Computed values

According to r2SCAN meta-GGA, B35 CoSn (11-20) has a work function of 4.1 eV.
According to r2SCAN meta-GGA, β-Ti3Au (321) has a work function of 3.6 eV.
At the r2SCAN meta-GGA level, Sr2ScIrO6 (31-1) (C2/m) shows a work function of 4.9 eV.
According to r2SCAN meta-GGA, the (031) surface of CaRhAu (Imma) has a work function of 3.5 eV.
According to r2SCAN meta-GGA, Ta8Ir (211) (I4/mmm) has a work function of 4.1 eV.
At the r2SCAN meta-GGA level, Cr5Si3 (110) (I4/mcm) shows a work function of 4.9 eV.
At the r2SCAN meta-GGA level, face-centered cubic lanthanum (100) shows a work function of 2.7 eV. When La (A3 (hexagonal), P63/mmc) is measured, the work function is 3.3 eV (thermionic emission).
According to r2SCAN meta-GGA, the (01-12) surface of AuTa11N12 (R32) has a work function of 4.2 eV.
According to r2SCAN meta-GGA, Tb2MgGe2 (221) (P4/mbm) has a work function of 3.6 eV.
At the r2SCAN meta-GGA level, Ni2CuIn (213) (I4/mmm) (spin-restricted) shows a work function of 4.5 eV.
At the r2SCAN meta-GGA level, Pt5Ge (110) (C2/m) shows a work function of 5.4 eV.
According to r2SCAN meta-GGA, TiMoN2 (101) (Pmmn) has a work function of 3.5 eV.